Task: estimate the r2SCAN+U result for Mg3NiO4 [No. 83].
Answer: formation energy -2.34 eV per atom

Task: estimate the r2SCAN meta-GGA result for Ta4WC4 [Pnma].
Answer: formation energy -0.58 eV per atom

Q: What does r2SCAN+rVV10 give for SrTi4Zn [No. 164] (no spin)?
A: The formation energy is -0.02 eV per atom.

Q: What does r2SCAN+rVV10 give for Hf15Ti4C16As4 [No. 166]?
A: The formation energy is -1.06 eV per atom.

Q: What does r2SCAN meta-GGA give for BaPd2GeSi [No. 9]?
A: The formation energy is -0.73 eV per atom.

Q: What does r2SCAN meta-GGA give for Mg32Hf4BiN3 [P-3m1]?
A: The formation energy is -0.28 eV per atom.

Task: estimate the r2SCAN+rVV10 result for InHf3S6 [R-3].
Answer: formation energy -1.57 eV per atom

Task: estimate the r2SCAN+rVV10 result for CsRbPtGe2 [No. 2].
Answer: formation energy -0.29 eV per atom